According to r2SCAN, KNdP4O12 (P2_1) has a first-neighbor distance r(P–O) of 1.49 Å, a first-neighbor distance r(Nd–O) of 2.38 Å and a first-neighbor distance r(K–O) of 2.79 Å. At the r2SCAN level, ScHfNiIr (F-43m) shows a first-neighbor distance r(Hf–Ni) of 2.78 Å, a first-neighbor distance r(Sc–Ir) of 2.78 Å and a first-neighbor distance r(Sc–Ni) of 2.78 Å. At the r2SCAN+rVV10 level, CsRb2Ge2Cl7 (C2/m) shows a first-neighbor distance r(Ge–Cl) of 2.40 Å, a first-neighbor distance r(Rb–Cl) of 3.21 Å and a first-neighbor distance r(Cs–Cl) of 3.72 Å. According to r2SCAN, Pd15PtIn4 (P4/mmm) has a closest Pd–Pd contact distance of 2.78 Å, a first-neighbor distance r(Pd–Pt) of 2.78 Å and a first-neighbor distance r(Pd–In) of 2.81 Å. According to r2SCAN, LaEuH5 (I41md) has a first-neighbor distance r(La–H) of 2.41 Å, a first-neighbor distance r(Eu–H) of 2.42 Å and a closest H–H contact distance of 2.48 Å. According to r2SCAN, Y3Si4 (Cmcm) has a closest Si–Si contact distance of 2.44 Å and a first-neighbor distance r(Y–Si) of 2.92 Å. According to r2SCAN, Y2Pt8B (Amm2) has a first-neighbor distance r(Pt–B) of 2.03 Å, a closest Pt–Pt contact distance of 2.65 Å and a first-neighbor distance r(Y–Pt) of 2.95 Å. At the r2SCAN+rVV10 level, Fr2Sr2BiSb (P4mm) shows a first-neighbor distance r(Sr–Sb) of 3.32 Å, a first-neighbor distance r(Sr–Bi) of 3.37 Å, a first-neighbor distance r(Fr–Bi) of 3.91 Å and a first-neighbor distance r(Fr–Sb) of 3.92 Å. According to r2SCAN, Ba3Au2Al3 (Cmcm) has a first-neighbor distance r(Au–Al) of 2.60 Å, a first-neighbor distance r(Ba–Al) of 3.35 Å and a first-neighbor distance r(Ba–Au) of 3.47 Å. At the r2SCAN level, CoGa2 (Cmcm) shows a first-neighbor distance r(Co–Ga) of 2.36 Å. According to r2SCAN, AmZn5 (P6/mmm) has a closest Zn–Zn contact distance of 2.61 Å and a first-neighbor distance r(Am–Zn) of 3.08 Å. At the r2SCAN+rVV10 level, GdSbI6 (C2) shows a first-neighbor distance r(Sb–I) of 3.02 Å and a first-neighbor distance r(Gd–I) of 3.05 Å.